Computed values

zinc vanadium oxide (ZnV3O8) (space group #45) was studied in r2SCAN+U, where its electron band mass equals 5.90 m₀.
Within r2SCAN+U+rVV10, FePdCl5 (space group C2/c) is found to have an electron band mass of 1.40 m₀.
H4SiTe (space group #38) was studied in r2SCAN+rVV10, where its electron band mass equals 0.58 m₀.
Within r2SCAN, Ag2GeTeO6 (space group P-31c) is found to have an electron band mass of 0.27 m₀.
C7H10O4S2 (space group #9) was studied in r2SCAN+rVV10, where its electron band mass equals 5.80 m₀.
lithium nickel tin oxide (Li5Ni5Sn2O12) (space group #5) was studied in r2SCAN+U, where its electron band mass equals 5.80 m₀.
SrMg2Hf2O7 (space group I4/mmm) was studied in r2SCAN, where its electron band mass equals 0.58 m₀.
Within r2SCAN, calcium gallium aluminum oxide (Ca2GaAlO5) (space group #46) is found to have an electron band mass of 0.47 m₀.
Ca2GeS4 (space group Pnma) was studied in r2SCAN+rVV10, where its electron band mass equals 1.10 m₀.
Within r2SCAN+rVV10, IK5O2Pd (space group #123) is found to have an electron band mass of 0.95 m₀.
potassium magnesium chromium fluoride (KMgCrF6) (space group #163) was studied in r2SCAN+U, where its electron band mass equals 29.00 m₀.
Within r2SCAN, LiO6ScSi2 pyroxene (space group #15) is found to have an electron band mass of 4.20 m₀.
C7H8N2O (space group #4) was studied in r2SCAN+rVV10, where its electron band mass equals 2.70 m₀.
O9S2Sb2 (space group #92) was studied in r2SCAN, where its electron band mass equals 3.30 m₀.
C4H17N2O12P3Zn2 (space group #7) was studied in r2SCAN+rVV10, where its electron band mass equals 0.94 m₀.
Within r2SCAN+rVV10, AuBrI2Rb4 (space group #10) is found to have an electron band mass of 0.86 m₀.
cesium indium titanium iodide (Cs2InTiI6) (space group #12) was studied in r2SCAN+U+rVV10, where its electron band mass equals 2.90 m₀.
Within r2SCAN, silver zirconium fluoride (Ag2ZrF8) (space group #164) is found to have an electron band mass of 1.10 m₀.
Within r2SCAN+rVV10, O3SbTl (space group #163) is found to have an electron band mass of 1.70 m₀.
Within r2SCAN, Sr2V2O7 (space group C2/m) is found to have an electron band mass of 4.20 m₀.
Within r2SCAN+rVV10, Nd2S2Te (space group #164) is found to have an electron band mass of 0.56 m₀.
GeK2S5Zr (space group #36) was studied in r2SCAN+rVV10, where its electron band mass equals 0.45 m₀.
Within r2SCAN+rVV10, thorium telluride (ThTe3) (space group #63) is found to have an electron band mass of 0.33 m₀.
Br6TeTl2 (space group #128) was studied in r2SCAN+rVV10, where its electron band mass equals 0.57 m₀.
Within r2SCAN, K2O6P2Sr (space group #12) is found to have an electron band mass of 0.77 m₀.
TlOsOCl4 (space group C2/m) was studied in r2SCAN+rVV10, where its electron band mass equals 2.30 m₀.
Within r2SCAN, Ca2O6SbSc (space group #12) is found to have an electron band mass of 0.66 m₀.
C18H20MnN4O8 (space group P-1) was studied in r2SCAN+rVV10, where its electron band mass equals 4.10 m₀.
Within r2SCAN+rVV10, C16H26N2S2 (space group #2) is found to have an electron band mass of 4.40 m₀.
cadmium cobalt plutonium oxide (CdCoPuO6) (space group #163) was studied in r2SCAN+U, where its electron band mass equals 14.00 m₀.
As2ClSe2 (space group #2) was studied in r2SCAN+rVV10, where its electron band mass equals 0.82 m₀.
C18H10Cl8CuF4N2S2 (space group #2) was studied in r2SCAN+rVV10, where its electron band mass equals 24.00 m₀.